r²SCAN+rVV10 run on Be-substituted wurtzite Al0.75Sc0.25N, 6.25% on cation sites, with 2.08% of N sites vacant to compensate, zero pressure, one Al33Sc12Be3N47 SQS finished: volume per cation site = 22.37 Å³, c/a ratio = 1.556, mean internal parameter u = 0.3904
r²SCAN+rVV10 run on wurtzite-structure AlN with 16.7% of its cation sites occupied by In, (0001) film, equibiaxial strain -1%, one SQS realization (Al40In8N48), lowest unconstrained path found for polarization switching in 48 f.u. finished: volume per cation site (at the transition state) = 22.28 Å³, c/a ratio (at the transition state) = 1.662, computed band gap (at the transition state) = 3.2 eV
r²SCAN+rVV10 run on monoclinic ZrO2 (P21/c) alloyed with Si at 6.25% of the metal sites, +2% biaxial strain relative to the polar phase's (001) plane, lowest-energy orientation for this phase, one Zr30Si2O64 SQS cell finished: volume per cation site = 35.20 Å³, mean in-plane stress (positive if tensile) = 2.3 GPa
r²SCAN+rVV10 run on polar orthorhombic (Pca21) Hf0.5Zr0.5O2 with Ce on 6.25% of the cation sites, no applied stress, one quasirandom Hf15Zr15Ce2O64 supercell, single-domain homogeneous reversal by way of the T phase (P4_2/nmc) finished: volume per cation site (at the transition state) = 33.99 Å³, computed band gap (at the transition state) = 2.6 eV
r²SCAN+rVV10 run on polar o-phase of HfO2 (Pca2₁), (111) epitaxial film, in-plane biaxial strain +3% finished: volume per cation site = 34.27 Å³, mean polar displacement of the anions from their fluorite sites = 0.248 Å, mean in-plane stress (positive if tensile) = 9.5 GPa
r²SCAN+rVV10 run on t-Hf0.5Zr0.5O2:Ca (P42/nmc) with 6.25% Ca on the cation sublattice and 3.12% charge-compensating V_O on the O sublattice, -2% biaxial strain relative to the polar phase's (001) plane, lowest-energy orientation for this phase, one Hf15Zr15Ca2O62 SQS cell (remark: the tetragonal cell is distorted, and is tetragonal only on average) finished: volume per cation site = 33.06 Å³, mean in-plane stress (positive if tensile) = -5.2 GPa
r²SCAN+rVV10 run on Pca2_1 ZrO2:(Gd,Ce) with 6.25% Gd and 3.12% Ce on the cation sublattice and 1.56% charge-compensating V_O on the O sublattice, zero pressure, one Zr29Gd2CeO63 SQS finished: volume per cation site = 34.55 Å³, mean polar displacement of the anions from their fluorite sites = 0.258 Å
r²SCAN+rVV10 run on antipolar orthorhombic Pbca ZrO2 with an yttrium cation fraction of 6.25% and a compensating oxygen-vacancy concentration of 1.56% of O sites, +1% biaxial strain relative to the polar phase's (001) plane, lowest-energy orientation for this phase, one Zr30Y2O63 SQS cell finished: volume per cation site = 34.28 Å³, mean in-plane stress (positive if tensile) = 2.9 GPa
r²SCAN+rVV10 run on 3.12 cat.% Si-doped tetragonal ZrO2 (P42/nmc) with 1.56% uncompensated O vacancies per O site, zero pressure, one Zr31SiO63 SQS finished: volume per cation site = 33.32 Å³
r²SCAN+rVV10 run on polar orthorhombic (Pca21) Hf0.5Zr0.5O2 with uncompensated vacancies on 1.56% of the O sites, (001) film at -2% biaxial strain, one quasi-random Hf16Zr16O63 cell, uniform polarization reversal with oxygen crossing the cation planes, through Pbcm finished: volume per cation site (at the transition state) = 32.14 Å³, computed band gap (at the transition state) = 2.2 eV
r²SCAN+rVV10 run on (Y,Gd):ZrO2, tetragonal P42/nmc, 6.25% Y plus 6.25% Gd cation-site substitution with compensating vacancies on 3.12% of O sites, zero pressure, one Zr28Y2Gd2O62 SQS finished: volume per cation site = 34.00 Å³
r²SCAN+rVV10 run on polar orthorhombic (Pca21) HfO2 with Sn on 6.25% of the cation sites, (001) film at -2% biaxial strain, one quasi-random Hf30Sn2O64 cell finished: volume per cation site = 32.22 Å³, mean polar displacement of the anions from their fluorite sites = 0.297 Å, mean in-plane stress (positive if tensile) = -10.4 GPa